DFT results

compound & space group & theory & net spin moment [Bohr magnetons per atom] \\
\hline
RbAcHf₂O₆ & Pmn2₁ & DFT-r2SCAN & 0.00 \\